DFT results

ZrCr2MoN4 [P3m1] by DFT-LDA (remark: not the ground state; doubtful: it includes the strain energy of another functional's geometry) → E_form -0.90 eV per atom
MnCoPd [P3m1] by DFT (PBE) → E_form 0.10 eV per atom
Zr2SiC3 [Cm] by DFT (PBE) (remark: doubtful: it includes the strain energy of another functional's geometry) → E_form 0.26 eV per atom
GaAlNSb [Pmm2] by DFT (PBE) → E_form -0.13 eV per atom
Li3OCl [Pm-3m] by DFT (PBEsol) → E_form -1.87 eV per atom
CuScAsCl [R3m] by DFT-LDA (remark: doubtful: it includes the strain energy of another functional's geometry) → E_form -0.75 eV per atom
Zr2V3Mn [R-3m] by DFT (PBEsol) → E_form -0.12 eV per atom
Rb5Fe2VO6 [I-42d] by PBE+U → E_form -1.67 eV per atom
TaNb2P3 [P2/m] by PET-OMat-S (machine-learned potential) → E_form -0.55 eV per atom
ordered Ta0.5Nb0.5N [P3m1] by WC (remark: doubtful: it includes the strain energy of another functional's geometry) → E_form -0.89 eV per atom
Cd7SSe2Te4 [Cm] by DFT (PBE) → E_form -0.52 eV per atom
Y4As2Se3 [P-6m2] by DFT-LDA → E_form -1.45 eV per atom
Eu2RuSi3 [P6/mmm] by PBE+U → E_form -0.41 eV per atom
BaGa2Si2O8 [P-3] by SevenNet-l3i5 (machine-learned potential) → E_form -2.55 eV per atom
ordered W0.75Mo0.25Se2 [P-6m2] by r2SCAN meta-GGA (remark: doubtful: it includes the strain energy of another functional's geometry) → E_form -0.64 eV per atom
ordered Sn1.5Si1.5C [P3m1] by DFT (PBEsol) → E_form 0.22 eV per atom